DFT results

Task: estimate the TASK result for V_O with 2 N substituting for 2 adjacent O, near the amorphous ZrO2/amorphous Al2O3 interface (0.1 Å into the amorphous Al2O3 from interface 1) (remark: one site in one model; involves a charge at which two N have bonded as N2 or its anion; a nearby site is lower; a lower state of another sort isn't counted; includes a wider rearrangement of the stack; the same calculation in HSE06 missed its lab check).
Answer: Fermi level above the amorphous ZrO2 VBM at which charge states +5 and +3 have equal formation energy 1.69 eV, Fermi level above the amorphous ZrO2 VBM at which charge states +4 and +3 have equal formation energy 1.59 eV and Fermi level above the amorphous ZrO2 VBM at which charge states +3 and +2 have equal formation energy 1.71 eV

Task: estimate the r2SCAN ΔSCF result for a Na(Cu)-Zn(Cu) pair in cuprite Cu2O (charge -1, atom: O with 3 Cu at 1.84 to 1.91 Å, 1 Zn at 2.05 Å and 1 Na at 2.48 Å, 2.1 Å from the defect) (remark: such values missed their lab check).
Answer: initial-state contribution to the O 1s core-level shift relative to the perfect crystal -0.78 eV

Q: What does LAK on r2SCAN geometries give for the nearest metal to an H on metal at an O vacancy holding one H (charge +1) in amorphous indium gallium zinc oxide with an atomic ratio of In:Ga:Zn = 3:1:1 (remark: such values missed their lab check, which had only other elements; a learned potential made the glass; some sites include a lasting rearrangement of the glass)?
A: The mean magnitude of the ¹¹⁵In quadrupolar coupling constant C_Q over 10 sites where that atom is In is 197 MHz, the smallest absolute ¹¹⁵In quadrupole coupling constant C_Q among 10 sites where the atom is In is 76 MHz, the ¹¹⁵In quadrupole coupling e²qQ/h (C_Q), largest magnitude among 10 sites occupied by In is 360 MHz, the ¹¹⁵In NQCC (C_Q) magnitude scatter (1σ, N = 10 In sites) is 95 MHz, the magnitude of the ¹¹⁵In quadrupole coupling constant C_Q (e²qQ/h), mean of 6 sites bonded to 4 O and 1 H is 206 MHz and the magnitude of the ¹¹⁵In quadrupole coupling constant C_Q (e²qQ/h), mean of 4 sites bonded to 5 O and 1 H is 184 MHz.

Task: estimate the PBE0-D3(BJ)//ωB97X-D3(BJ) result for gaseous Cr(CO)4(NMe3)⁺ (quartet, cation of: tetracarbonyl(trimethylamine)chromium) (remark: a ground state's spin is unsure).
Answer: ΔE_elec (doublet − quartet) 0.05 eV

Q: What does hybrid DFT (HSE06) give for a Ca(Ga)-Zn(Ga) pair in beta-Ga2O3 (No. 12) (charge -1, spin 1/2, on the Ga site with 4 O at a mean 1.84 Å and the Ga site with 6 O at a mean 2.00 Å, about C1 symmetry, nucleus: Ga with 4 O at 1.83 to 1.87 Å, 3.43 Å from the atom with the most spin)?
A: The ⁶⁹Ga quadrupole coupling constant is -17.2 MHz, the nuclear quadrupole coupling asymmetry η is 0.65, the spin-up minus spin-down electron count in the atom's Voronoi cell is -0.001 electrons, the atomic s spin population ρs (PAW sphere) is -0.001 electrons, the p-projected spin magnetization within the atom's PAW sphere is -0.001 electrons and the d contribution to the site's PAW-sphere spin magnetisation is 0.001 electrons.

Q: What does DFT (PBEsol) give for a single Cu adatom on a 1-ML pseudomorphic Ru overlayer on Mo(110) (remark: not checked against measurements; probably depends on the cell's size; the added element's arrangement is assumed)?
A: The surface migration energy by the hopping mechanism, second easiest direction is 0.592 eV.

Task: estimate the RPBE on r2SCAN geometries result for vacancy-mediated Zn diffusion in RhSi (rhodium silicide) (No. 62) (on Si's site, paired with a vacancy of Si, axes b < a < c) (remark: not checked against measurements).
Answer: vacancy–solute binding energy, positive for attraction 0.16 eV

Task: estimate the r2SCAN+rVV10 result for NaCl-type MgO supercell (16 f.u.) with 1 Al substituting for Mg and 1 N substituting for O (lowest arrangement found, stress-free, space group I4mm, pseudocubic axes a ≤ b ≤ c) (remark: this method missed its lab check).
Answer: polar soft-mode frequency ωSM along a 226 cm⁻¹, soft-mode frequency along the b axis 288 cm⁻¹, frequency of the c-polarised soft phonon 288 cm⁻¹, Δε_soft/ε_ion along a 0.19, relative contribution of the soft mode to the lattice dielectric constant along b 0.11 and soft-mode fraction of the ionic dielectric constant along c 0.11

Q: What does RPBE//rev-vdW-DF2 give for the surface reaction CH3CO_ads → CH3_ads + CO_ads over Rh(100)?
A: The reaction barrier measured from the adsorbed reactant is 1.10 eV.

Q: What does PBEsol ΔSCF on r2SCAN+rVV10 geometries give for an O atom (in C9H17N2O3Zr; bonded to 2 O) of the adsorbed product of the step O-Zr(C5H5)(NMe2)2* + O3 → O-Zr(C5H5)(NMe2)(NMeCH2-OOOH)* (earlier: ZrCp(NMe2)3 binds at O-H and loses NMe2 as HNMe2) on hydroxylated monoclinic ZrO2(-111), with 4.5 bridging OH per nm² (coverage 0.75 per nm²) (remark: not checked against measurements; the product may have lower forms; less sure, as electrons probably drifted into a level that the hole pulls down)?
A: The ΔEB(O 1s) vs. gaseous O3 (O bonded to 2 O) is -7.92 eV.

Task: estimate the PBEsol ΔSCF on r2SCAN+rVV10 geometries result for an N atom (bonded to 2 C and Hf; N-C 1.45 Å, N-Hf 2.07 Å; one of 2 alike) of intact adsorbed Hf(NMe2)4 on hydroxylated monoclinic HfO2(-111), with 2.3 terminal OH, 2.3 bridging OH and 2.3 H2O per nm² (coverage 0.76 per nm²) (remark: not checked against measurements; at best metastable, as a reacted form is lower; a bond of the surface opens).
Answer: N 1s BE shift from N attached to 2 C and one Hf in TDMAHf vapor -0.78 eV

Q: What does HSE06 ΔSCF on r2SCAN+rVV10 geometries give for a C atom (bonded to 3 H and Ga; C-Ga 2.00 Å; one of 2 alike) of intact adsorbed GaMe3 on Si3N4(10-10) (β phase, NH2: 4.5 nm⁻², NH: 4.5 nm⁻²) (coverage 0.76 per nm²) (remark: its lab check passed, but had no case like this)?
A: The C 1s BE (vs. E_vac of the adsorbate-free surface, one-point calibration to experiment) is 287.66 eV.

Q: What does RPBE//r2SCAN+rVV10 give for the etch step (*NH)SiF3 + HCl(g) → *NH2 + SiClF3(g) (HCl breaking the last Si-N back bond) on hydroxylated (101) face of α-cristobalite (SiO2) bearing 4.9 Q³ silanols per nm² (1.63 nm² cell) (remark: r2SCAN+rVV10 missed its lab check on barriers; a higher saddle may lie on the way; the reference surface relaxed to a lower form; the saddle covers only a later part of the step)?
A: The activation energy from the adsorbed state is -0.06 eV, the TS energy relative to isolated reactants is -0.07 eV and the max(E_later − E_earlier) over all pairs of states on the reaction pathway, desorption included is 0.00 eV.

Task: estimate the DFT (LDA) result for an anatase TiO2 supercell of 16 formula units with 2 Ti replaced by Gd and 1 O vacancy (lowest arrangement found, stress-free, space group P1, the ideal anatase cell's axes a ≤ b) (remark: the same calculation in r2SCAN+rVV10 missed its lab check; the anatase cell is probably only metastable; the cell is polar, so this may be a frozen ferroelectric's response).
Answer: Δε_soft/ε_ion along a 0.24

Q: What does PBE0-D3(BJ)/SMD//B3LYP-D4 give for H3PO4 cleavage of the Si-O bond of SiH(CH3)2-OSiH3, a cluster model of a silylated oxide or low-k film, in water (3 further explicit waters, etchant at 1 mol/L, direct path with no adduct) (remark: this method missed its lab check)?
A: The relative Gibbs energy of the pre-reactive complex (25 °C, separated reactants as zero) is 20.2 kJ/mol, the transition-state free energy relative to infinitely separated reactants at 25 °C (new Si–O bond forms as old Si–O bond breaks, with 2 H transfers) is 88.7 kJ/mol and the relative free energy of the product complex (PC) at 25 °C, with the sum of the isolated reactants set to zero is 14.5 kJ/mol.

Q: What does DFT (r2SCAN) give for a single F atom inserted into amorphous W64B20N16 (in one cell, at the most stable site, with nearby atoms W 2.12, W 2.25, W 2.39 Å away) (remark: a most stable site has a host atom moved to another place, and a lower one may have been missed; a learned potential made the glass)?
A: The AIM charge of F is -0.80 e, the partial atomic volume Ω_F (rough estimate) is 5.0 Å^3 and the largest shift in a host atom's position (one nitrogen atom) is 1.88 Å.

Q: What does DFT (PBEsol) give for Mn substituting for Ni at the Σ5 (210)[001] symmetric tilt grain boundary in NiAl with the CsCl structure (one solute atom per 0.73 nm²) (remark: not checked against measurements)?
A: The ΔE_seg for the lowest-energy segregation site, bulk NiAl substitutional reference (negative = attractive) is -0.20 eV.

Task: estimate the DFT (r2SCAN) result for an O atom (neighbours Ga at 1.88 Å (which has 4 O), Zn at 1.97 Å (4 O), Ga at 2.00 Å (6 O)) in a-GaZnO (Ga:Zn = 1:1) (defect-free, quenched sample 7) (remark: not checked against measurements; a learned potential made the glass).
Answer: O 1s binding energy shift in the initial-state approximation, relative to the O mean in the pristine film -0.01 eV

Task: estimate the B3LYP-D4/C-PCM result for the first intermediate in the aqueous cleavage of the Si-Si bond of SiF-Si at a corner of a ten-atom cage cut from silicon and capped with H, as on a (111) face (a cluster model of silicon) by NH2O⁻ (3 further explicit waters, etchant at 1 mol/L, associative path; at this point: adduct).
Answer: interatomic distance r(Si-Si) for the bond to the departing group 2.482 Å, Si-O bond length (entering group) 1.741 Å and new bond–leaving group bond angle 82 °

Task: estimate the DFT (r2SCAN) result for a K(C) center in 4H-SiC (No. 186) (4H polytype, hexagonal (h) C site, charge +1, 2 unpaired electrons).
Answer: distance between K and its 4 nearest Si neighbours 2.66 Å and spring constant along the K–Si axis for each of the 4 nearest Si atoms 5.2 eV/Å²

Q: What does PBEsol on HSE06 geometries give for an O vacancy (charge +2; 3.9 Å into the amorphous SiO2 from the interface at the Si face (0001) of 4H-SiC; nearest its centre are O at 2.3 Å, Si at 2.3 Å and Si at 2.5 Å) in a stack of nitrogen-containing SiO2 on the ±(0001) surfaces of 4H-SiC (remark: atoms' shifts narrowly missed their lab check; one small model of the interface)?
A: The defect-induced O 1s core-level binding-energy shift without final-state effects, for an individual atom 2.3 Å from the defect centre is 1.60 eV, the defect-induced Si 2p core-level binding-energy shift without final-state effects, for an individual atom 2.3 Å from the defect centre is 2.48 eV, the defect-induced Si 2p core-level binding-energy shift without final-state effects, for an individual atom 2.5 Å from the defect centre is 1.47 eV, the defect-induced O 1s core-level binding-energy shift without final-state effects, for an individual atom 2.6 Å from the defect centre is 2.46 eV, the initial-state O 1s BE shift due to the defect for the atom with the lower of 2 distinct values 2.8 Å from its center is 1.66 eV and the defect-induced initial-state O 1s binding-energy shift for one atom 2.8 Å from the defect center (higher-valued of 2 site types at that distance) is 2.48 eV.

Task: estimate the HSE06 (partly with r2SCAN force constants) + T-matrix and Boltzmann transport result for a Ta(i) center in GaAs (gallium arsenide) (charge +2, 3 unpaired electrons, no free-carrier scattering, 1e20 defects/cm³) (remark: the same calculation in r2SCAN missed its lab check on dopants that give free carriers; the defect's scattering is probably a little low; leaves out scattering by the defect's spin or reorientation).
Answer: kL (T = 200 K) 30.1 W/(m·K), kL (T = 400 K) 18.3 W/(m·K) and kL (T = 600 K) 13.4 W/(m·K)

Task: estimate the DFT (r2SCAN) result for N impurity at the Σ27 (115)/[1-10] symmetric tilt grain boundary in fcc Cu (interstitial, 1.0 solute atoms per nm²) (remark: may depend on the cell's size).
Answer: minimum N-Cu distance 1.91 Å, Bader charge qB of the N impurity -1.22 e and additional expansion perpendicular to the boundary plane vs. the clean boundary 0.05 Å

Task: estimate the DFT (r2SCAN) result for interstitial O near the interface of amorphous Al2O3 on amorphous InGaZn4O7 (5.1 Å into the amorphous Al2O3 from interface 1, bonded to 3 Al at charge 0, bonded to 3 Al at charge -2) (remark: one site in one model; the defect moves or rebonds away from this site; not converged with the cell's size; the same calculation in HSE06 missed its lab check).
Answer: Fermi level above the amorphous InGaZn4O7 VBM at which charge states -1 and -2 have equal formation energy 1.26 eV